Calculations on the etch step (*Si)SiF3 + HCl(g) → *SiH + SiClF3(g) (HCl breaking the last Si-Si back bond; once the site has reacted with 2 HF) on Si(100)-(2×1), with one H on each dimer atom (1.18 nm² cell) with r2SCAN+rVV10 (remark: other bonds change too; the product probably lies well above its usual form) yield a length of the Si–H bond formed in the reaction, in the product geometry of 1.51 Å.